DFT results

Compound  Space group  Case  Method  Remark  Result
rhombohedral boron monoselenide  R3m  freestanding sheet, 1 ML  MACE-MPA-0+D3(BJ) (machine-learned potential)  -  ΔE<sub>f</sub> -0.16 eV atom⁻¹
monoclinic Ga<sub>4</sub>Al<sub>2</sub>N<sub>5</sub>P  Cm  neutral antisite phosphorus on the gallium sublattice (site 4 of 4), pure-element reservoirs, 36-atom supercell  HSE  doubtful: it includes the strain energy of another functional's geometry  formation energy E<sub>f</sub> 3.92 eV
monoclinic CaEuPBr  P2/m  -  r²SCAN  -  volume per atom 28.1 Å³ per atom
tetragonal Sr<sub>2</sub>MnCu<sub>3</sub>As<sub>4</sub>  P-4m2  -  TM  not the ground state; doubtful: it includes the strain energy of another functional's geometry  ΔE<sub>f</sub> -0.55 eV atom⁻¹
trigonal TlCdCrCl<sub>6</sub>  P312  -  MACE-MPA-0 (machine-learned potential)  -  bulk modulus K 14 GPa
monoclinic GeSi<sub>3</sub>C  Cm  neutral missing germanium atom (next to 3 C and 1 Si), pure-element reservoirs, 40-atom supercell  DFT-LDA  doubtful: it includes the strain energy of another functional's geometry  formation energy E<sub>f</sub> 3.43 eV
(010)-oriented orthorhombic ScWO<sub>4</sub> surface  Cmmm  film thickness 3.5 Å  MS-PBEl  -  density of states within about 0.2 eV of the Fermi energy 0.574 states/eV per atom
Bi<sub>2</sub>Se<sub>2</sub>Te  -  freestanding sheet  r²SCAN+rVV10  -  calculated largest gap near E<sub>F</sub> 1.229 eV; calculated ε(lowest unoccupied) − ε(highest occupied) 1.229 eV
triclinic Zr<sub>5</sub>C<sub>3</sub>Sn<sub>2</sub>  P-1  -  r²SCAN+SOC  -  density of states within about 0.4 eV of the Fermi energy 0.288 states/eV per atom
Mg2NiS2O2  Cmmm  -  BEEF-vdW  -  volume per atom 13.5 Å³ per atom
LiBH4  Ama2  Ge substituting for B, 1 in 8  PBEsol+D3  -  calculated largest gap near E<sub>F</sub> 2.757 eV; calculated ε(lowest unoccupied) − ε(highest occupied) 0.285 eV
rhombohedral Sc<sub>4</sub>AuCu<sub>2</sub>Ga  R-3m  substitutional zinc impurity at the gold site, site fraction 1/4  GGA-PBEsol  -  density of states within about 0.4 eV of the Fermi energy 0.785 states/eV per atom